DFT results

crystal, symmetry, case, functional, remark, result
TaZnTl2, P4/mmm, -, HSE, -, computed energy band gap 0.00 eV
NbPt3S8, #164, "+3.6% (0001) biaxial strain, out-of-plane dimension fixed", HSE06+D3(BJ), -, DOS within ~0.4 eV of EF 0.149 states/eV per atom
Sc2CF2, R-3m, -, evGW0@r2SCAN, -, computed minimum direct band gap 2.888 eV
CuLi2IrH6, P-3m1, -, LDA, without LO-TO splitting, top zone-centre optical mode 2035 1/cm